Simulation summary

tetragonal CuCdY2 [P4/mmm, tetragonal] was studied in hybrid DFT (HSE06), where its volume equals 24.1 Å³/atom.
Within DFT (PBEsol), orthorhombic ordered Sn0.25Ge0.375Si0.375 [Amm2, orthorhombic] is found to have a bulk modulus of 66 GPa.
Within DFT (r2SCAN), ramsdellite TiO2 [Pnma] (at 20 GPa) is found to have a lowest optical phonon at the zone centre (negative if imaginary) of 155.5 cm⁻¹.
Within DFT (PBEsol), tetragonal AlIrMo6 [P4/mmm, tetragonal] (remark: without LO-TO splitting) is found to have a highest zone-center phonon frequency of 342 cm-1.